DFT results

bare Pt(111) slab, one impact of a neutral 14.3 eV Xe atom, 45° off-normal incidence, aimed along a line 1.72 Å from one top-layer Pt atom and 1.99 Å from another, substrate temperature 0 K, depths relative to the highest substrate atom, negative above it by r2SCAN molecular dynamics (remark: one trajectory, not a mean) -> E$_{kin}$,proj(t = 1.3 fs) 14.36 eV, E$_{kin}$,proj(t = 16.5 fs) 14.40 eV, E$_{kin}$,proj(t = 30.6 fs) 14.40 eV, E$_{kin}$,proj(t = 44.8 fs) 14.30 eV, E$_{kin}$,proj(t = 59 fs) 13.76 eV, E$_{kin}$,proj(t = 73.9 fs) 11.16 eV
a-In–Ga–Zn–O with cation ratio In:Ga:Zn = 2:1:1, O atom (bonded to 2 Ga and 2 Zn; 3.14 Å from the defect) at an O vacancy holding one H (charge +1; as H on metal; the missing O was bonded to 2 Ga and 1 Zn; nearest metals Ga at 1.8 Å, Zn at 1.9 Å, Ga at 2.6 Å, Ga at 2.7 Å and Ga at 3.7 Å) by r²SCAN (remark: such values missed their lab check; a learned potential made the glass) -> ¹⁷O quadrupolar coupling constant C_Q -3.26 MHz, EFG asymmetry parameter η 0.69
a-InGaZnO$_{4}$ (cooling rate 270 K/ps), O atom (bonded to 2 In and 2 Zn; 3.52 Å from the defect) at interstitial H (charge -1; as a hydroxyl; nearest metals Zn at 2.5 Å, Ga at 2.6 Å, Zn at 2.6 Å, Ga at 2.8 Å and In at 2.8 Å) by r²SCAN (remark: such values missed their lab check; a learned potential made the glass; it may ionize in a larger cell; metals trap two of the electrons, and in HSE06 such forms are almost never as stable as charge +1) -> ¹⁷O quadrupolar coupling constant C_Q 2.08 MHz, EFG asymmetry parameter η 0.51
reaction of AlH(CH$_{3}$)$_{2}$ with Si$_{2}$H$_{6}$ to form AlH(SiH$_{3}$)(CH$_{3}$) and SiH$_{3}$CH$_{3}$ in the gas phase by ωB97X-D3(BJ) -> entropy of activation at 298 K and 1 bar (singlet pathway, from separated reactants) -186.8 J/(mol K), zero-point energy correction to the activation enthalpy from separated reactants (singlet pathway) 14.4 kJ mol⁻¹
alpha-quartz SiO$_{2}$, Cu-C pair ($\mathrm{Cu_{i}}$–$\mathrm{C_{Si}}$), charge 0, spin 1/2, about C2 symmetry, nucleus: Cu with 2 O at 1.78 Å and 1 C at 1.91 Å, part of the defect and with the most spin by HSE06 (remark: not checked against measurements) -> ⁶³Cu quadrupole coupling constant C$_{Q}$ -37.8 MHz, EFG asymmetry parameter η 0.45
H-transfer step from adsorbed AlHF to the Rh(111) surface, AlHF* → AlF* + H* by RPBE//rev-vdW-DF2 (remark: this method puts whole depositions too far uphill; a bond is so stretched that an adsorbate may be little more than its pieces) -> ΔE of reaction with adsorbates at infinite separation -0.06 eV
oxidation of the Si–Si bond in the silicon cluster model SiH$_{2}$F-SiH$_{3}$ by HO$_{2}$⁻ in aqueous solution, 1 M etchant, +3 explicit H2O, multi-step oxidation by PBE0-D3(BJ)/SMD//B3LYP-D4 (remark: this method missed its lab check; the change with temperature is unreliable) -> decadic logarithm of the Eyring–Polanyi rate per bond in s⁻¹ at 80 °C with etchant at 1 mol dm⁻³ 8.5
m-HfO$_{2}$, Re on the Hf site, total magnetic moment 1 μB for q = -2 and 0 μB for q = -3, metastable configuration at q = -2 by HSE06 (remark: one charge is never the lowest (negative U); such values missed their lab check) -> lattice relaxation energy in charge state -2, starting from the relaxed structure of charge state -3 0.88 eV, Huang–Rhys factor on the q = -2 potential energy surface, starting from the q = -3 structure 23, effective phonon frequency ħΩ for charge state -2 in the -2/-3 configuration coordinate diagram 30 meV, lattice relaxation energy in charge state -3, starting from the relaxed structure of charge state -2 0.84 eV, Huang–Rhys factor on the q = -3 potential energy surface, starting from the q = -2 structure 22, effective phonon frequency ħΩ for charge state -3 in the -2/-3 configuration coordinate diagram 31 meV
gas-phase reaction CH3NH2 → CH2NH2 + H by r2SCAN-D4//PBE0-D3(BJ) (remark: not checked against measurements) -> Δ$_{r}$H(298 K) 365.3 kJ mol⁻¹
rutile TiO$_{2}$ with 2 Ti replaced by Al and 1 oxygen vacancy in a supercell of 16 formula units, lowest-energy arrangement considered, +2% biaxial epitaxial strain, (001) film, space group Cm, ideal rutile axes ordered a ≤ b, single-domain state at 0 K with strain held fixed by r2SCAN+rVV10 with PBEsol's Born charges and ε∞ (remark: this method missed its lab check; the rutile cell can't hold a distortion that may lower it; seems to include a switch that may be irreversible; the cell is polar, so this may be a frozen ferroelectric's response; undoped rutile TiO2 comes out much too soft) -> out-of-plane ε$_{r}$ between E = −1 and +1 MV/cm 257, change in out-of-plane polarization from 0 to 1 MV/cm, for the stiffer sign of the field 16.24 μC/cm², ESD (1 MV/cm, field normal to film, stiffer sense) 5.59 J/cm³
polar orthorhombic (Pca21) HfO2 with Al on 12.5% of the cation sites and compensating vacancies on 3.12% of the O sites, with the dopants clustered on neighbouring sites, stress-free, Hf28Al4O62 cell, uniform polarization reversal with the polar and spacer layers swapping roles by r2SCAN+rVV10 -> volume per cation site (TS) 33.00 Å3, theoretical band gap (at the transition state) 4.24 eV
vacancy-compensated Sr-doped Pca2₁ HfO$_{2}$, Sr on 3.12% of cation sites and vacancies on 1.56% of O sites, ε = -3% (biaxial), (001) film, Hf$_{31}$SrO$_{63}$ SQS supercell, uniform P reversal, spacer and polar layers trading places by HSE06 on r2SCAN+rVV10 geometries -> theoretical band gap (at the transition state) 5.55 eV